Simulation summary

[r2SCAN with HSE06 band edges] Pr2(HPO3)3·H2O [P21/c], H vacancy, site 4e at 0.14 0.75 0.33: emission linewidth at 300 K for hole capture by the -1 charge state = 0.87 eV
[HSE06 hybrid DFT] orthorhombic Dy₂OS₂ [Pnma], Dy self-interstitial (remark: 4f levels left out): E(3+/2+) - E_VBM = 2.11 eV, E_CBM - E(3+/2+) = 1.02 eV, E(2+/+) - E_VBM = 2.68 eV, E_CBM - E(2+/+) = 0.45 eV, E(+/0) - E_VBM = 3.00 eV, E_CBM - E(+/0) = 0.13 eV
[r2SCAN meta-GGA] cubic Sc₃In (100) surface, ScIn termination above 2 Sc and, on the other side, 2 Sc termination above ScIn: average surface energy of the two slab faces = 1.25 J m-2, mean direction-averaged surface stress (tensile positive) = 1.3 N/m
[r2SCAN meta-GGA] hexagonal Ba₂Sr₃InAl₅ (101̄0) surface [P6̄m2], 2 Ba termination above 2 Al and, on the other side, Sr₂InAl termination above SrAl₂: average surface energy of the two slab faces = 0.68 J m-2, mean direction-averaged surface stress (tensile positive) = 0.5 N/m
[r2SCAN meta-GGA] cubic ScMgCo₄ (110) surface [F4̄3m], ScMgCo₂ termination above 2 Co and, on the other side, 2 Co termination above ScMgCo₂: average surface energy of the two slab faces = 2.07 J m-2, mean direction-averaged surface stress (tensile positive) = 0.9 N/m
[r2SCAN with HSE06 band edges] cubic Zn₃BeSe₄ [P4̄3m], Be antisite on the Zn site, in the growth limit that most favours this defect: ΔE_f(q = 0) with the Fermi energy at the VBM = 0.08 eV
[r2SCAN meta-GGA] orthorhombic silver copper sulfide (001) surface [Pnma], S termination above Ag: shift of the outer S atoms toward the vacuum, relative to the slab midplane = 0.10 Å
[r2SCAN+rVV10 with HSE06 band edges] orthorhombic BaZnSnS₄ [Fdd2], missing Zn atom, 16b (0.07, 0.13, 0.21) (remark: further charges may be stable): E(2+/0) - E_VBM = 0.84 eV, E_CBM - E(2+/0) = 2.57 eV, E(−/2−) - E_VBM = 1.66 eV, E_CBM - E(−/2−) = 1.75 eV
[r2SCAN meta-GGA] orthorhombic ScNiPtCu (111) surface [Pmmm], ScNiPtCu termination above ScNiPtCu: surface energy = 1.65 J m-2
[r2SCAN meta-GGA] tetragonal CaYAgZn (001) surface [P4mm], a half layer of Ca termination above Zn: workfunction = 2.40 eV
[HSE06 hybrid DFT] orthorhombic BaTiOF₄ (010) surface [Pbcm], 3 F termination above Ba, from the bulk band edges: electron affinity (EA) = 2.41 eV
[r2SCAN meta-GGA] Rb2B12H12 [Fm-3], (110) surface, ending in H (out of B2H3) over 2 H, B, B2H2 (out of B2H3) and B2H, from the bulk band edges: electron affinity (EA) = 1.57 eV
[r2SCAN meta-GGA] orthorhombic magnesium orthovanadate (110) surface [Cmce], O termination above a half layer of O and MgVO: surface energy = 1.04 J m-2
[r2SCAN meta-GGA] orthorhombic ZrFe₄Si₂ (010) surface [Pnnm], a half layer of Zr termination above Fe: workfunction = 3.82 eV
[r2SCAN+rVV10 with HSE06 band edges] trigonal InGeTe₃ [P3̄1m], O-on-Te substitution, in the growth limit that most favours this defect: defect formation energy at mid-gap = 1.54 eV
[DD-RSH-CAM] rhombohedral Bi2Te3 [R-3m], Zr on Bi's site (remark: further charges may be stable): E(+/0) - E_VBM = 0.72 eV, E_CBM - E(+/0) = 0.00 eV